Computed values

Crystal, Case, Theory, Remark, Result
Si, "F in an interstitial position next to C on a lattice site, charge +1, C1 but nearly Cs symmetry", PBEsol at r²SCAN's lattice, -, mean F–Si distance over 2 neighbors of the defect F atom in a 64-site cell with one k-point 1.780 angstrom; mean C–Si distance over 2 neighbors of the defect C atom in a 64-site cell with one k-point 1.966 angstrom
gas-phase dissociation HfMeF3 → HfF3 + CH3, -, PBE0-D3(BJ)//ωB97X-D3(BJ), not checked against measurements, BDE(0 K) 3.37 eV
polar orthorhombic Hf0.5Zr0.5O2 (space group Pca2_1) with 6.25% of the cations replaced by Ge and 6.25% by Ti, "stress-free, one quasi-random Hf14Zr14Ge2Ti2O64 cell", r²SCAN+rVV10, -, "ε_r^S (static, mean) 27.9; ε_11^S (static, a = long axis) 20.8; low-frequency dielectric constant along [010], clamped cell 31.2; clamped static relative permittivity along the polar axis c 31.8"
monoclinic Pt3Si, -, r²SCAN+rVV10//rev-vdW-DF2, -, harmonic formation enthalpy at 298 K -0.527 eV/atom